With r2SCAN, we obtain for crystalline MoNbC2 on amorphous HfO2 with 2 O/nm² between them (remark: a learned potential made the glass) an electrode work function (WF) after interface cleavage of 5.511 eV and a work of separation with slabs frozen at the interface geometry of 2.820 J/m^2. Calculations on the interface between OsPt and a-HfO2 with r2SCAN (remark: a learned potential made the glass) yield an electrode work function (WF) after interface cleavage of 5.110 eV and a work of separation with slabs frozen at the interface geometry of 1.807 J/m^2. Calculations on the interface between crystalline Mo3Ru and a-ZrO2 with r2SCAN (remark: a learned potential made the glass) yield an electrode work function (WF) after interface cleavage of 3.929 eV and a work of separation with slabs frozen at the interface geometry of 2.835 J/m^2. Calculations on the interface between crystalline Ni3Os and a-ZrO2 with r2SCAN (remark: a learned potential made the glass) yield an electrode work function (WF) after interface cleavage of 5.134 eV and a work of separation with slabs frozen at the interface geometry of 1.696 J/m^2. With r2SCAN, we obtain for the interface between crystalline Ni3W and a-Al2O3, with 4.5 O/nm² at the interface (remark: a learned potential made the glass) an electrode work function (WF) after interface cleavage of 5.578 eV and a work of separation with slabs frozen at the interface geometry of 2.083 J/m^2. With r2SCAN, we obtain for the interface between crystalline Ta3Ir and a-HfSiO4, with 7 O/nm² at the interface (remark: a learned potential made the glass) an electrode work function (WF) after interface cleavage of 4.844 eV and a work of separation with slabs frozen at the interface geometry of 1.558 J/m^2. Calculations on the interface between largely disordered Hf3Pt and a-ZrO2, with 4.5 O/nm² at the interface with r2SCAN (remark: a learned potential made the glass) yield an electrode work function (WF) after interface cleavage of 3.789 eV. Calculations on the interface between largely disordered Mg3Mo and a-HfO2, with 4.5 O/nm² at the interface with r2SCAN (remark: a learned potential made the glass) yield an electrode work function (WF) after interface cleavage of 3.613 eV. With r2SCAN, we obtain for the interface between crystalline Zr3TiN4 and a-Al2O3, with 2 O/nm² at the interface (remark: a learned potential made the glass) an electrode work function (WF) after interface cleavage of 4.750 eV and a work of separation with slabs frozen at the interface geometry of 3.574 J/m^2. Calculations on the interface between largely disordered Ni3Ca and a-HfO2 with r2SCAN (remark: a learned potential made the glass) yield an electrode work function (WF) after interface cleavage of 2.928 eV and a work of separation with slabs frozen at the interface geometry of 3.425 J/m^2. With r2SCAN, we obtain for the interface between crystalline NbZr and a-HfO2, with 2 O/nm² at the interface (remark: a learned potential made the glass) an electrode work function (WF) after interface cleavage of 3.414 eV and a work of separation with slabs frozen at the interface geometry of 2.935 J/m^2. Calculations on the interface between Ti3Tl and a-Al2O3 with r2SCAN (remark: a learned potential made the glass) yield an electrode work function (WF) after interface cleavage of 3.703 eV and a work of separation with slabs frozen at the interface geometry of 1.599 J/m^2. With r2SCAN, we obtain for the interface between crystalline Re3Ti and a-HfSiO4, with 4.5 O/nm² at the interface (remark: a learned potential made the glass) an electrode work function (WF) after interface cleavage of 4.958 eV and a work of separation with slabs frozen at the interface geometry of 1.485 J/m^2. Calculations on crystalline Al3V on amorphous Al2O3 with 7 O/nm² between them with r2SCAN (remark: a learned potential made the glass) yield an electrode work function (WF) after interface cleavage of 4.338 eV and a work of separation with slabs frozen at the interface geometry of 2.117 J/m^2. With r2SCAN, we obtain for crystalline Hf3TaN4 on amorphous ZrO2 with 4.5 O/nm² between them (remark: a learned potential made the glass) an electrode work function (WF) after interface cleavage of 5.896 eV. Calculations on the interface between crystalline CuRu and a-Al2O3, with 7 O/nm² at the interface with r2SCAN (remark: a learned potential made the glass) yield an electrode work function (WF) after interface cleavage of 5.923 eV and a work of separation with slabs frozen at the interface geometry of 2.062 J/m^2. Calculations on the interface between Ir3Hf and a-Al2O3 with r2SCAN (remark: a learned potential made the glass) yield an electrode work function (WF) after interface cleavage of 4.180 eV and a work of separation with slabs frozen at the interface geometry of 2.303 J/m^2. With r2SCAN, we obtain for crystalline TaTiN2 on amorphous ZrO2 with 7 O/nm² between them (remark: a learned potential made the glass) an electrode work function (WF) after interface cleavage of 6.562 eV. Calculations on the interface between La and a-Al2O3 with r2SCAN (remark: a learned potential made the glass) yield an electrode work function (WF) after interface cleavage of 2.750 eV. Calculations on the interface between Ni3Ti and a-ZrO2 with r2SCAN (remark: a learned potential made the glass) yield an electrode work function (WF) after interface cleavage of 4.015 eV and a work of separation with slabs frozen at the interface geometry of 2.937 J/m^2. With r2SCAN, we obtain for crystalline NbZrN2 on amorphous HfSiO4 with 7 O/nm² between them (remark: a learned potential made the glass) an electrode work function (WF) after interface cleavage of 4.665 eV. Calculations on the interface between largely disordered PdSc and a-HfSiO4 with r2SCAN (remark: a learned potential made the glass) yield an electrode work function (WF) after interface cleavage of 3.089 eV and a work of separation with slabs frozen at the interface geometry of 2.872 J/m^2. Calculations on the interface between crystalline Nb3Ca and a-Al2O3, with 7 O/nm² at the interface with r2SCAN (remark: a learned potential made the glass) yield an electrode work function (WF) after interface cleavage of 2.948 eV and a work of separation with slabs frozen at the interface geometry of 2.346 J/m^2. With r2SCAN, we obtain for the interface between crystalline Nb3AlN4 and a-HfO2, with 2 O/nm² at the interface (remark: a learned potential made the glass) an electrode work function (WF) after interface cleavage of 4.526 eV and a work of separation with slabs frozen at the interface geometry of 3.388 J/m^2.